DFT results

formula & symmetry & case & functional & remark & result \\
\hline
HfFePtAl & F-43m & (110) surface, 10.9 Å film & mBEEF & - & total magnetic moment per atom 0.38 μB per atom \\
Hf3SiN & Cmcm & - & r2SCAN meta-GGA & - & volume per atom 15.8 Å3/atom \\
D024 ZrPt$_3$(0001) surface & P6$_3$/mmc, hexagonal & 11.5 Å thin film & HSE06 hybrid DFT & - & calculated VBM–CBM gap 0.00 eV \\
Pt4Si & P4/nmm & (100) surface, 5.9 Å film & HSEsol & - & work function φ 5.45 eV \\
NaAgCl$_6$ & P$\bar{1}$, triclinic & neutral $\mathrm{Li_{i}}$, 32-atom host supercell & r2SCAN+D3(BJ) & - & total spin magnetic moment of the cell 1 Bohr magnetons; highest spin magnetic moment among all atomic sites 0.256 Bohr magnetons \\
tetragonal AgTaO$_3$(101) surface & - & 9.6 Å thin film & HSE06 hybrid DFT & - & mean NN distance 1.972 angstrom; slab thickness d between the centres of the outermost atoms 10.13 angstrom; smallest interatomic separation 1.825 angstrom \\
layered perovskite Sr$_2$VO$_4$(100) surface & - & 9.4 Å thin film & DFT (PBEsol) & - & surface formation energy 1.12 J/m² \\
TiTaRu2 & Cmmm & Ni substituting for Ru (site 1 of 2), 1 in 12 & DFT (PBEsol) & - & average DOS within approximately ±0.4 eV of the Fermi level 0.767 states/eV per atom \\
Mg$_2$ScNbO$_6$ & R3, rhombohedral & $\mathrm{Sn_{Nb}}$, 1 out of 4 & HSE12s & - & total spin magnetic moment of the cell 1 Bohr magnetons \\
La$_2$Fe$_3$ & P$\bar{3}$m1, trigonal & - & r2SCAN meta-GGA & - & total magnetic moment per atom 0.95 μB per atom \\
Pt$_3$Te$_8$(0001) surface & R$\bar{3}$, rhombohedral & 3.6 Å thin film & HSE06 hybrid DFT & doubtful & calculated VBM–CBM gap 0.39 eV \\
HfW$_2$TiO$_8$ & Imm2, orthorhombic & - & PET-OMAD-S (machine-learned potential) & - & frequency of the lowest Γ-point optical mode (negative values denote imaginary frequencies) 93.54 cm^-1 \\